Crystal & Space group & System & Theory & Result \\
\hline
orthorhombic Ta2W2B & Cmcm, orthorhombic & - & DFT (r2SCAN) & volume 14.4 Å3/atom \\
Cu2Ti3O8 & C2/m & start: r²SCAN & DFT (r2SCAN) & Eg (r2SCAN starting point of G0W0) 1.16 eV \\
monoclinic CdSn2O5(310) slab & C2/c, monoclinic & - & r2SCAN+rVV10 & specific surface energy 1.46 J/m² \\
orthorhombic Cu3TaO4 & Cmmm, orthorhombic & - & DFT (r2SCAN) & density 6.45 g/cm3; energy relative to the most stable decomposition products 145 meV atom⁻¹; crystal binding energy relative to isolated atoms 5.37 eV per atom \\
hexagonal VRe4N3 & P-6m2, hexagonal & - & DFT (r2SCAN) & net magnetic moment μ 0.00 μB per atom \\
rhombohedral WMoO6 & R3, rhombohedral & temperature: 900, bands: hse06, carriers: electrons, doping: 19 & strained cells' stresses (r2SCAN) & longitudinal elastic stiffness given to AMSET 71 GPa \\
Cd2ZnI6 & Ccce & - & r2SCAN with the gap of HSE06, with independent particles & thin-film extinction coefficient (k) at λ = 193 nm 0.69; film refractive index at 193 nm 2.26 \\
hexagonal ThOs2 & P6_3/mmc, hexagonal & - & DFT (r2SCAN) & heat of formation -0.25 eV per atom \\
cubic Ca2Tm6CP6(100) slab & Fm-3m, cubic & - & DFT (r2SCAN) & specific surface energy 0.73 J/m² \\
monoclinic CaSnTe2 & Pm, monoclinic & - & DFT (r2SCAN) & ion-clamped dielectric constant 20.48 \\
rhombohedral LiRuAlH6 & R3, rhombohedral & - & hybrid DFT (HSE06) & calculated minimum direct energy gap 3.92 eV; calculated E_gap with SO coupling 3.75 eV; density 2.81 g/cm3; energy relative to the most stable decomposition products 29 meV atom⁻¹ \\
cubic InTe & Fm-3m, cubic & - & r2SCAN+rVV10 & minimum plasma energy over polarizations 6.73 eV; intermediate-to-maximum principal plasma frequency ratio 1; α_sol (flat surface) 38 %; negative of the ratio of the real to the imaginary part of the permittivity at 800 nm 2.38; reflectance R at λ = 800 nm 71 %; reflectance difference between polarizations at 800 nm 0 points \\